First-principles data

gaseous Cu(hfac)(vtms), name: (hexafluoroacetylacetonato)(vinyltrimethylsilane)copper | G0W0@ωB97X-D3(BJ)//ωB97X-D3(BJ) (remark: not checked against measurements) | binding energy of occupied level 1 (counted from the highest, with levels of like energy grouped) 9.1 eV | binding energy of occupied level 2 (counted from the highest, with levels of like energy grouped) 9.3 eV | binding energy of occupied level 3 (counted from the highest, with levels of like energy grouped) 9.7 eV | binding energy of occupied level 4 (counted from the highest, with levels of like energy grouped) 10.3 eV | binding energy of occupied level 5 (counted from the highest, with levels of like energy grouped) 10.4 eV | binding energy of occupied level 6 (counted from the highest, with levels of like energy grouped) 10.8 eV
gaseous InCl3(py), name: trichloro(pyridine)indium | G0W0@ωB97X-D3(BJ)//ωB97X-D3(BJ) | binding energy of occupied level 1 (counted from the highest, with levels of like energy grouped) 11.0 eV
gaseous InMe(NH2)2, name: diamido(methyl)indium | G0W0@ωB97X-D3(BJ)//ωB97X-D3(BJ) | binding energy of occupied level 1 (counted from the highest, with levels of like energy grouped) 8.8 eV
gaseous SbMe2(NEtMe), name: (ethylmethylamido)dimethylantimony | G0W0@ωB97X-D3(BJ)//ωB97X-D3(BJ) | binding energy of occupied level 1 (counted from the highest, with levels of like energy grouped) 8.1 eV
gaseous Rh(Me-amd)(C2H4), name: (N,N'-dimethylacetamidinato)(ethylene)rhodium | G0W0@ωB97X-D3(BJ)//ωB97X-D3(BJ) (remark: not checked against measurements) | binding energy of occupied level 1 (counted from the highest, with levels of like energy grouped) 6.9 eV | binding energy of occupied level 2 (counted from the highest, with levels of like energy grouped) 7.9 eV | binding energy of occupied level 3 (counted from the highest, with levels of like energy grouped) 8.0 eV | binding energy of occupied level 4 (counted from the highest, with levels of like energy grouped) 8.7 eV | binding energy of occupied level 5 (counted from the highest, with levels of like energy grouped) 9.7 eV | binding energy of occupied level 6 (counted from the highest, with levels of like energy grouped) 10.7 eV
gaseous TiOCl, name: chlorooxotitanium | G0W0@ωB97X-D3(BJ)//ωB97X-D3(BJ) (remark: not checked against measurements) | binding energy of occupied level 1 (counted from the highest, with levels of like energy grouped) 8.6 eV | binding energy of occupied level 2 (counted from the highest, with levels of like energy grouped) 11.1 eV | binding energy of occupied level 3 (counted from the highest, with levels of like energy grouped) 11.3 eV | binding energy of occupied level 4 (counted from the highest, with levels of like energy grouped) 11.6 eV | binding energy of occupied level 5 (counted from the highest, with levels of like energy grouped) 12.0 eV | binding energy of occupied level 6 (counted from the highest, with levels of like energy grouped) 12.0 eV
gaseous MoO2, name: molybdenum dioxide | G0W0@ωB97X-D3(BJ)//ωB97X-D3(BJ) (remark: not checked against measurements) | binding energy of occupied level 1 (counted from the highest, with levels of like energy grouped) 8.7 eV | binding energy of occupied level 2 (counted from the highest, with levels of like energy grouped) 8.8 eV | binding energy of occupied level 3 (counted from the highest, with levels of like energy grouped) 11.1 eV | binding energy of occupied level 4 (counted from the highest, with levels of like energy grouped) 12.0 eV | binding energy of occupied level 5 (counted from the highest, with levels of like energy grouped) 12.0 eV | binding energy of occupied level 6 (counted from the highest, with levels of like energy grouped) 12.4 eV
gaseous Ca(OH), name: hydroxocalcium | G0W0@ωB97X-D3(BJ)//ωB97X-D3(BJ) (remark: not checked against measurements) | binding energy of occupied level 1 (counted from the highest, with levels of like energy grouped) 5.8 eV | binding energy of occupied level 2 (counted from the highest, with levels of like energy grouped) 10.3 eV | binding energy of occupied level 3 (counted from the highest, with levels of like energy grouped) 15.0 eV | binding energy of occupied level 4 (counted from the highest, with levels of like energy grouped) 28.4 eV
gaseous SiF3O, name: trifluorosiloxy radical | G0W0@ωB97X-D3(BJ)//ωB97X-D3(BJ) (remark: not checked against measurements) | binding energy of occupied level 1 (counted from the highest, with levels of like energy grouped) 13.9 eV | binding energy of occupied level 2 (counted from the highest, with levels of like energy grouped) 14.7 eV | binding energy of occupied level 3 (counted from the highest, with levels of like energy grouped) 15.6 eV | binding energy of occupied level 4 (counted from the highest, with levels of like energy grouped) 16.2 eV | binding energy of occupied level 5 (counted from the highest, with levels of like energy grouped) 16.4 eV | binding energy of occupied level 6 (counted from the highest, with levels of like energy grouped) 17.0 eV
gaseous CuCp(C2Me2), name: (2-butyne)(cyclopentadienyl)copper | G0W0@ωB97X-D3(BJ)//ωB97X-D3(BJ) (remark: not checked against measurements) | binding energy of occupied level 1 (counted from the highest, with levels of like energy grouped) 7.1 eV | binding energy of occupied level 2 (counted from the highest, with levels of like energy grouped) 7.4 eV | binding energy of occupied level 3 (counted from the highest, with levels of like energy grouped) 9.1 eV | binding energy of occupied level 4 (counted from the highest, with levels of like energy grouped) 9.5 eV | binding energy of occupied level 5 (counted from the highest, with levels of like energy grouped) 9.6 eV | binding energy of occupied level 6 (counted from the highest, with levels of like energy grouped) 9.9 eV
gaseous GaMe2(StBu), name: (tert-butanethiolato)dimethylgallium | G0W0@ωB97X-D3(BJ)//ωB97X-D3(BJ) | binding energy of occupied level 1 (counted from the highest, with levels of like energy grouped) 8.8 eV
gaseous MoPhF5, name: pentafluoro(phenyl)molybdenum | G0W0@ωB97X-D3(BJ)//ωB97X-D3(BJ) (remark: not checked against measurements) | binding energy of occupied level 1 (counted from the highest, with levels of like energy grouped) 9.9 eV | binding energy of occupied level 2 (counted from the highest, with levels of like energy grouped) 10.0 eV | binding energy of occupied level 3 (counted from the highest, with levels of like energy grouped) 11.5 eV | binding energy of occupied level 4 (counted from the highest, with levels of like energy grouped) 13.0 eV | binding energy of occupied level 5 (counted from the highest, with levels of like energy grouped) 13.5 eV | binding energy of occupied level 6 (counted from the highest, with levels of like energy grouped) 13.6 eV